Simulation summary

With WC, we obtain for Br5RbZn2 (C2) a hole conductivity effective mass (directional harmonic mean) of 2.463 m0. With PBEsol+U, we obtain for Cl4CuGa (I-4) (remark: doubtful) a hole conductivity effective mass (directional harmonic mean) of 2.786 m0. With DFT (r2SCAN), we obtain for Al2BaGa2O7 (R32) (remark: doubtful) a hole conductivity effective mass (directional harmonic mean) of 5.984 m0. Calculations on LaMg2O6Ta (R-3) with AM05 (remark: doubtful) yield a hole conductivity effective mass (directional harmonic mean) of 2.580 m0. Calculations on HfS6Se2Zr3 (P3m1) with DFT (r2SCAN) yield a hole conductivity effective mass (directional harmonic mean) of 0.279 m0. With vdW-DF-cx, we obtain for CaO8Sb2Sn (C2/m) (remark: doubtful: the gap is so narrow that the bands may be inverted) a hole conductivity effective mass (directional harmonic mean) of 1.677 m0. With hybrid DFT (HSE06), we obtain for BiNaO6Sc2 (R3) (remark: doubtful) a hole conductivity effective mass (directional harmonic mean) of 3.952 m0. Calculations on AgC2Rb (P42/mmc) with rMGGAC yield a hole conductivity effective mass (directional harmonic mean) of 2.514 m0. Calculations on HfN2Pb (P4/nmm) (on the lattice of BaHfN2) with DFT (PBEsol) yield a hole conductivity effective mass (directional harmonic mean) of 0.291 m0. With r2SCAN+rVV10, we obtain for GeMnO2 (Cmc21) (remark: doubtful) a hole conductivity effective mass (directional harmonic mean) of 1.824 m0. Calculations on Cl6CsIrZn (P312) with hybrid DFT (HSE06) (remark: doubtful) yield a hole conductivity effective mass (directional harmonic mean) of 2.805 m0. With AM05, we obtain for Pd2Si2TiZr (R3m) (+2.4% biaxial strain in the (11-20) plane, other dimensions held) a hole conductivity effective mass (directional harmonic mean) of 0.740 m0. With WC, we obtain for AsBe2Ge2P3 (C2) a hole conductivity effective mass (directional harmonic mean) of 0.243 m0. With WC, we obtain for Cd2S2SeZn (P3m1) (at 1.5 GPa) a hole conductivity effective mass (directional harmonic mean) of 0.243 m0. Calculations on cubic BaO3Ti (Pm-3m) (-1.6% biaxial strain in the (001) plane) with DFT (PBEsol) (remark: doubtful) yield a hole conductivity effective mass (directional harmonic mean) of 1.138 m0. With rev-vdW-DF2, we obtain for GeO (Cmce) a hole conductivity effective mass (directional harmonic mean) of 1.167 m0. Calculations on CdHfF6 (R-3) with DFT (PBEsol) (remark: doubtful) yield a hole conductivity effective mass (directional harmonic mean) of 0.996 m0. With DFT (r2SCAN), we obtain for HgPb4S5 (R-3m) a hole conductivity effective mass (directional harmonic mean) of 0.362 m0. Calculations on Ca2P4SiSn (I-4) with WC yield a hole conductivity effective mass (directional harmonic mean) of 0.435 m0. Calculations on Ba2F6Zn (I4/mmm) (-1% biaxial strain in the (110) plane) with DFT (PBEsol) (remark: doubtful) yield a hole conductivity effective mass (directional harmonic mean) of 4.379 m0. Calculations on Al2InP3 (C2/m) with TM (remark: doubtful) yield a hole conductivity effective mass (directional harmonic mean) of 0.367 m0. Calculations on BrN3O3Ru (P63mc) with mTASK (remark: doubtful) yield a hole conductivity effective mass (directional harmonic mean) of 2.799 m0. With DFT (LDA), we obtain for AlH6KRu (P312) (remark: doubtful) a hole conductivity effective mass (directional harmonic mean) of 3.384 m0. With rVV10, we obtain for C6H16Al2Cl4N2 (P-1) a hole conductivity effective mass (directional harmonic mean) of 2.675 m0. With GLLB-SC, we obtain for Zr2N2O (I4/mmm) (+1% biaxial strain in the (100) plane) (remark: doubtful) a hole conductivity effective mass (directional harmonic mean) of 0.880 m0. With DFT (PBEsol), we obtain for GeHfO3 (Pm-3m) (at 12 GPa) (remark: doubtful) a hole conductivity effective mass (directional harmonic mean) of 1.593 m0. With WC, we obtain for AuC2Cs (P42/mmc) a hole conductivity effective mass (directional harmonic mean) of 0.794 m0. Calculations on Ge3MnSSe3 (Cm) with BLYP (remark: not the ground state; doubtful: the gap is so narrow that the bands may be inverted) yield a hole conductivity effective mass (directional harmonic mean) of 0.130 m0. Calculations on Ba2In2O5 (P21/c) with DFT (r2SCAN) yield a hole conductivity effective mass (directional harmonic mean) of 2.504 m0 and an optical transition energy (median) of 8.161 eV. Calculations on As5B6Sb (Pm) (-3% biaxial strain in the (100) plane) with TASK yield a hole conductivity effective mass (directional harmonic mean) of 0.197 m0. With DFT (r2SCAN), we obtain for Cs3AuGe4 (Pmmn) (-1.5% uniaxial strain along [010], other dimensions held) (remark: doubtful) a hole conductivity effective mass (directional harmonic mean) of 0.460 m0. Calculations on CaN2O8Ti (P-3) with DFT (PBEsol) yield a hole conductivity effective mass (directional harmonic mean) of 1.532 m0, a shear modulus (VRH average) of 44.69 GPa, a Young's modulus (Voigt–Reuss–Hill average) of 111.6 GPa, an elastic stiffness c11 of 157.8 GPa and an elastic stiffness c12 of 25.03 GPa.